Relaxed structures from a DFT study of Ir on In's site in In2O3 (Ia-3); on the In site with 6 O at a mean 2.18 Å

They can include metastable forms, forms that only their symmetry keeps from distorting, and reference structures, such as a clean host or a free molecule. Many lattices were held, and may come from another functional. Learned potentials proposed many of the starting structures, and made any amorphous part.

A supercell with the defect (63 In, 1 Ir and 96 O atoms, charge +2, net moment 2 μB), relaxed in HSE06:
160
Lattice="0 -10.157 -10.157 0 -10.157 10.157 -10.157 0 10.157" pbc="T T T"
In -2.193 -10.165 -7.603
O -0.966 -11.581 -6.471
O -1.402 -8.811 -6.095
In -2.548 -12.36 -5.074
In 0 -5.078 -5.078
O -1.419 -13.891 -4.11
O -3.65 -8.816 -4.122
O -4.109 -11.576 -3.734
O -1.345 -11.131 -3.683
O -0.968 -6.502 -3.743
In -2.197 -5.087 -2.551
In -2.2 -15.242 -2.55
In -2.882 -10.156 -2.546
In -5.067 -12.711 -2.208
O -3.727 -14.277 -1.418
O -6.458 -11.138 -1.427
O -1.344 -9.188 -1.425
O -4.11 -8.742 -1.351
O -0.956 -3.645 -1.351
O -0.969 -13.866 -1.346
O -1.403 -16.688 -0.974
O -3.681 -11.509 -0.97
O -1.417 -6.413 -0.974
In -0.002 -15.245 0.017
In -2.543 -13.043 0.002
In -7.597 -12.353 -0.042
In -5.079 -10.152 -0.012
In 0 -10.157 0
In -2.537 -7.961 -0.007
In -5.078 -5.079 0
In -2.539 -2.891 -0.035
Ir 0 0 0
O -1.315 -1.257 0.856
O -3.654 -16.571 0.981
O -1.422 -11.505 0.968
O -6.499 -8.807 0.955
O -3.651 -6.415 0.967
O -0.868 -19.021 1.282
O -4.127 -13.797 1.34
O -6.143 -11.562 1.348
O -8.937 -10.902 1.26
O -0.967 -8.729 1.343
O -4.096 -3.643 1.334
O -1.352 -14.272 1.415
O -3.742 -9.19 1.413
O -6.424 -6.046 1.431
O -1.356 -4.063 1.403
In -0.002 -12.696 2.197
In -5.062 -7.607 2.193
In -0.027 -2.571 2.204
In -2.196 -10.154 2.534
In -7.245 -10.107 2.545
In -2.888 -5.071 2.537
In -2.887 -15.223 2.55
In -5.097 -12.693 2.881
In -10.126 -7.626 2.894
In -0.002 -7.607 2.88
In -5.086 -2.544 2.885
O -1.336 -16.218 3.644
O -3.748 -11.125 3.647
O -8.801 -9.212 3.648
O -4.108 -16.652 3.735
O -6.427 -14.258 3.662
O -9.183 -13.81 3.729
O -0.975 -11.574 3.742
O -6.039 -8.718 3.737
O -4.102 -6.495 3.734
O -1.342 -6.033 3.65
O -6.423 -4.104 3.663
O -3.727 -0.976 3.653
O -3.667 -13.89 4.103
O -6.515 -11.488 4.096
O -1.419 -8.806 4.106
O -8.728 -6.43 4.112
O -3.659 -3.734 4.105
In -2.537 -17.431 5.068
In -5.078 -15.233 5.083
In -7.614 -13.04 5.089
In -2.55 -12.354 5.063
In -10.146 -10.165 5.081
In -5.079 -10.157 5.078
In -0.011 -10.149 5.076
In -7.607 -7.96 5.094
In -2.543 -7.274 5.068
In -5.079 -5.081 5.074
In 0 -5.078 5.078
In -7.62 -2.883 5.089
In -5.078 0 5.078
O -1.43 -13.884 6.045
O -6.498 -16.58 6.052
O -8.738 -11.508 6.051
O -3.643 -8.826 6.061
O -6.49 -6.424 6.054
O -6.055 -13.819 6.423
O -4.119 -11.596 6.42
O -9.182 -8.74 6.415
O -0.974 -6.504 6.428
O -6.049 -3.662 6.422
O -6.429 -19.338 6.504
O -3.734 -16.21 6.494
O -8.815 -14.281 6.506
O -1.357 -11.102 6.509
O -6.409 -9.189 6.51
O -3.73 -6.056 6.495
O -8.821 -4.096 6.513
In -5.071 -17.77 7.271
In -10.155 -12.707 7.277
In -0.032 -12.688 7.263
In -5.06 -7.621 7.276
In -7.268 -15.243 7.619
In -7.961 -10.16 7.623
In -2.913 -10.208 7.611
In -7.27 -5.091 7.607
In -10.129 -17.742 7.953
In -5.095 -12.708 7.964
In -10.155 -7.618 7.96
O -3.733 -14.267 8.726
O -6.415 -11.124 8.744
O -8.805 -6.042 8.742
O -6.061 -16.671 8.823
O -8.801 -16.251 8.754
O -9.19 -11.585 8.814
O -4.013 -8.752 8.809
O -6.03 -6.517 8.817
O -1.22 -9.414 8.898
O -9.29 -1.292 8.875
O -6.506 -13.899 9.191
O -3.658 -11.507 9.202
O -8.735 -8.81 9.189
O -6.503 -3.743 9.175
O -8.842 -19.058 9.301
In -10.155 -5.069 10.14
In -7.618 -17.423 10.192
In -7.62 -12.353 10.164
In -5.078 -10.162 10.169
In -2.56 -7.96 10.199
In -7.614 -7.271 10.155
In -5.079 -5.078 10.157
O -8.74 -13.901 11.131
O -6.476 -8.805 11.127
O -8.753 -3.627 11.131
O -9.2 -16.669 11.507
O -6.047 -11.572 11.508
O -9.188 -6.448 11.503
O -8.813 -11.126 11.582
O -3.699 -9.176 11.585
O -6.43 -6.037 11.575
In -5.09 -7.603 12.365
In -7.96 -15.227 12.708
In -7.275 -10.158 12.703
In -7.957 -5.071 12.706
O -8.812 -9.182 13.84
O -9.189 -13.812 13.9
O -6.048 -8.738 13.891
O -6.507 -11.498 14.279
O -8.738 -6.422 14.267
In -7.609 -7.954 15.231
O -8.755 -11.503 16.252
O -9.191 -8.733 16.628
In -7.963 -10.149 17.76
